Simulation summary

Task: estimate the r2SCAN+rVV10 result for the ligand transfer F* + TiCl4 → Cl* + TiFCl3, which hands Cl to a top Ga atom (originally bonded to 5 F) on fivefold-coordinated site on GaF3(01-12) (2.01 nm² cell) (remark: the ligand ends on another atom).
Answer: Cl-Ga distance in the product between the atoms that were meant to bond 3.87 Å

Task: estimate the r2SCAN+rVV10 result for the ligand transfer F* + BCl3 → Cl* + BFCl2, which hands Cl to a top Ga atom (originally bonded to 3 F and 2 O; already with 2 Cl in place of as many F) on fluorinated β-Ga2O3(010) with 11.6×10¹⁴ F/cm² (1.37 nm² cell) (remark: the ligand ends on another atom; the surface is metastable, as it has a lower form).
Answer: Cl-Ga distance in the product between the atoms that were meant to bond 3.46 Å